Simulation summary

Compound, Space group, Case, Theory, Remark, Result
Sc2NO, "R-3m, no. 166", "neutral vacancy on the O sublattice (VO), 28-atom cell, from the pure elements", MACE-MPA-0 (machine-learned potential), -, formation energy 6.67 eV
barium ruthenium oxide (Ba2Ru3O10), "P-1, no. 2", "neutral vacancy on the O sublattice (VO) (site 2 of 4), 30-atom cell", r²SCAN, -, density of states within about 0.4 eV of the Fermi level 0.523 states/eV per atom
Mg-La-Co compound Mg3La2Co2, "C2/m, no. 12", "(100)-oriented surface, 5.0 Å film", PBEsol, -, calculated band gap 0.00 eV
HfAu4Ga, Cmmm, "(100) surface, 9.8 Å film", PBEsol, -, surface energy 1.13 J/m2
AlGa3Te10, Cm, -, rev-vdW-DF2, doubtful, hole mass (harmonic mean over directions) 0.306 m_e
Ta-Mo-Mn compound Ta2MoMn, "P4/mmm, no. 123", "(110)-oriented surface, 6.6 Å film", HSEsol, doubtful, spin polarisation near the Fermi level -15.05 %
barium nickel oxide (Ba3NiO4), "R-3c, no. 167", "Se-for-Ni substitution (SeNi), 1 in 4", r²SCAN+rVV10, -, net spin moment of the cell 6 μB; largest spin moment on one atom 1.399 μB
lanthanum titanium iridium germanide (La2TiIr4Ge3), "C222, no. 21", -, r²SCAN, -, density of states within about 0.4 eV of the Fermi level 0.631 states/eV per atom